Simulation summary

| crystal | system | theory | remark | Bader charge on Zr in the ground state [e] | Bader charge on Zr in the core-hole state, including the charge of the hole [e] |
|---|---|---|---|---|---|
| hydroxyl-covered monoclinic ZrO2(-111) with a bridging OH density of 4.5 × 10¹⁴ cm⁻² | surface Zr atom (bonded to 6 O, and to Se of the adsorbate; 1.7 Å below the adsorbate-free surface's top heavy atom) beside reacted H2Se (split into HSe (on Zr) and H (on O)), at a coverage of 0.75/nm² | r2SCAN on r2SCAN+rVV10 geometries | other products may be lower | 2.58 | 2.56 |